With r2SCAN, we obtain for CaLa2Au6 (P6/mmm) an interband imaginary permittivity ε″ at 3 eV of 5.3 and an interband imaginary permittivity ε″ at 5 eV of 6.2.
Calculations on LaSbO (I4/mmm) with r2SCAN yield an interband imaginary permittivity ε″ at 0.5 eV of 5.1, an interband imaginary permittivity ε″ at 0.75 eV of 5.8, an interband imaginary permittivity ε″ at 1 eV of 13, an interband imaginary permittivity ε″ at 1.25 eV of 6.7, an interband imaginary permittivity ε″ at 1.5 eV of 3.0 and an interband imaginary permittivity ε″ at 2 eV of 1.4.
With r2SCAN, we obtain for orthorhombic SrPdPtAl5 (Imm2, #44) an interband imaginary permittivity ε″ at 0.5 eV of 45, an interband imaginary permittivity ε″ at 0.75 eV of 38, an interband imaginary permittivity ε″ at 1 eV of 36, an interband imaginary permittivity ε″ at 1.25 eV of 33, an interband imaginary permittivity ε″ at 1.5 eV of 23 and an interband imaginary permittivity ε″ at 2 eV of 15.
With r2SCAN, we obtain for tetragonal Ta3Nb4In (P4/mmm, #123) an interband imaginary permittivity ε″ at 0.5 eV of 89, an interband imaginary permittivity ε″ at 0.75 eV of 49, an interband imaginary permittivity ε″ at 1 eV of 51, an interband imaginary permittivity ε″ at 1.25 eV of 42, an interband imaginary permittivity ε″ at 1.5 eV of 31 and an interband imaginary permittivity ε″ at 2 eV of 21.
Calculations on orthorhombic MgZn (Pnma, #62) with r2SCAN yield an interband imaginary permittivity ε″ at 0.5 eV of 56, an interband imaginary permittivity ε″ at 0.75 eV of 47, an interband imaginary permittivity ε″ at 1 eV of 47, an interband imaginary permittivity ε″ at 1.25 eV of 44, an interband imaginary permittivity ε″ at 1.5 eV of 41 and an interband imaginary permittivity ε″ at 2 eV of 34.
Calculations on tetragonal V2FeB2 (P4/mbm, #127) with r2SCAN yield an interband imaginary permittivity ε″ at 3 eV of 18 and an interband imaginary permittivity ε″ at 5 eV of 11.
With r2SCAN, we obtain for orthorhombic PrCuSn2 (Cmcm, #63) an interband imaginary permittivity ε″ at 0.5 eV of 86, an interband imaginary permittivity ε″ at 0.75 eV of 51, an interband imaginary permittivity ε″ at 1 eV of 38, an interband imaginary permittivity ε″ at 1.25 eV of 30, an interband imaginary permittivity ε″ at 1.5 eV of 31 and an interband imaginary permittivity ε″ at 2 eV of 23.
With r2SCAN+rVV10, we obtain for orthorhombic MgSb (Pnma, #62) an interband imaginary permittivity ε″ at 0.5 eV of 3.0, an interband imaginary permittivity ε″ at 0.75 eV of 2.1, an interband imaginary permittivity ε″ at 1 eV of 1.8, an interband imaginary permittivity ε″ at 1.25 eV of 1.2, an interband imaginary permittivity ε″ at 1.5 eV of 0.87 and an interband imaginary permittivity ε″ at 2 eV of 1.7.
With r2SCAN, we obtain for Sr5YIn6 (Immm) an interband imaginary permittivity ε″ at 3 eV of 7.2 and an interband imaginary permittivity ε″ at 5 eV of 4.7.
Calculations on cubic Ti3SnB (Pm-3m, #221) with r2SCAN yield an interband imaginary permittivity ε″ at 0.5 eV of 23, an interband imaginary permittivity ε″ at 0.75 eV of 26, an interband imaginary permittivity ε″ at 1 eV of 22, an interband imaginary permittivity ε″ at 1.25 eV of 20, an interband imaginary permittivity ε″ at 1.5 eV of 18 and an interband imaginary permittivity ε″ at 2 eV of 18.
Calculations on orthorhombic LaAl4 (Imma, #74) with r2SCAN yield an interband imaginary permittivity ε″ at 0.5 eV of 80, an interband imaginary permittivity ε″ at 0.75 eV of 63, an interband imaginary permittivity ε″ at 1 eV of 49, an interband imaginary permittivity ε″ at 1.25 eV of 50, an interband imaginary permittivity ε″ at 1.5 eV of 45 and an interband imaginary permittivity ε″ at 2 eV of 34.
With r2SCAN, we obtain for tetragonal CaMg4Ag5 (P4/mmm, #123) an interband imaginary permittivity ε″ at 0.5 eV of 85, an interband imaginary permittivity ε″ at 0.75 eV of 40, an interband imaginary permittivity ε″ at 1 eV of 19, an interband imaginary permittivity ε″ at 1.25 eV of 13, an interband imaginary permittivity ε″ at 1.5 eV of 10 and an interband imaginary permittivity ε″ at 2 eV of 12.